When a surface Ru atom (bonded to 2 H and 9 Ru, and to N of the adsorbate; level with the adsorbate-free surface's top heavy atom; one of 2 alike) beside intact adsorbed NO on Ru(0001) with 1 ML of H in fcc sites (surface coverage 0.99 nm⁻²) is calculated with r2SCAN ΔSCF on r2SCAN+rVV10 geometries (remark: a bond of the surface opens), the binding energy E$_{b}$ of the ruthenium 3d5/2 level with respect to the Fermi energy after calibration to one experimental line is 279.81 eV, the Ru 3d5/2 core-level shift with respect to the substrate line is -0.18 eV, the initial-state contribution to the Ru 3d5/2 core-level shift relative to the substrate peak is -0.15 eV and the ΔBE_final(Ru 3d5/2) vs. substrate peak is -0.03 eV.

We ran r2SCAN ΔSCF on r2SCAN+rVV10 geometries on a surface Ru atom (bonded to 6 Al and 4 Ru, and to O of the adsorbate; 0.1 Å above the adsorbate-free surface's top heavy atom) beside intact adsorbed H2O on pristine RuAl (110) facet (surface coverage 1.00 nm⁻²) (remark: its lab check passed, but had no case like this; its calibration, in a metal, may not carry over) and found that its binding energy E$_{b}$ of the ruthenium 3d5/2 level with respect to the Fermi energy after calibration to one experimental line is 278.78 eV.